Calculated properties

amorphous Ga-Zn oxide (Ga:Zn = 2:1), O atom (bonded to 2 Ga and 1 Zn; 3.28 Å from the defect) at an O vacancy holding two H (charge 0; as two H on metals; the missing O was bonded to 2 Ga and 1 Zn; nearest metals Ga at 1.7 Å, Zn at 1.8 Å, Ga at 2.1 Å, Ga at 3.0 Å and Ga at 3.3 Å)
functional: DFT-r2SCAN
remark: such values missed their lab check; a learned potential made the glass
quadrupole coupling C_Q of ¹⁷O: -4.39 MHz
field-gradient asymmetry η: 0.71

amorphous In-Ga-Zn oxide (In:Ga:Zn = 2:3:1), O atom (bonded to 1 In and 2 Ga; 2.56 Å from the defect) at interstitial H (charge -1; as H on metal; nearest metals Ga at 1.9 Å, In at 1.9 Å, Ga at 3.0 Å, Ga at 3.2 Å and Ga at 3.3 Å)
functional: HSE06 on r2SCAN geometries
remark: such values missed their lab check; a learned potential made the glass; usually not the lowest form at this charge
quadrupole coupling C_Q of ¹⁷O: 5.14 MHz

amorphous In-Ga oxide (In:Ga = 1:5), O atom (bonded to 1 In and 2 Ga at 1.88 to 2.14 Å), defect-free, quenched sample 7
functional: r2SCAN with semicore states
remark: such values missed their lab check; a learned potential made the glass
quadrupole coupling C_Q of ¹⁷O: 4.59 MHz

amorphous In-Ga-Zn-O (In:Ga:Zn = 3:2:1), O atom (neighbours Ga at 1.97 Å (which has 5 O), In at 2.15 Å (6 O), Zn at 2.16 Å (4 O), Ga at 2.27 Å (5 O); 2.45 Å from the defect) at an O vacancy with one H 3.5 Å away (charge -1; as H on metal; the missing O was bonded to 1 Ga and 3 Zn; the metals nearest to the vacant site are Zn at 1.5 Å, Ga at 1.7 Å, Zn at 2.0 Å, In at 3.3 Å and Ga at 3.5 Å)
functional: HSE06 on r2SCAN geometries
remark: such values missed their lab check; a learned potential made the glass; metals trap two of the electrons, and in HSE06 such forms are almost never as stable as charge +1
quadrupole coupling C_Q of ¹⁷O: 2.69 MHz
field-gradient asymmetry η: 0.60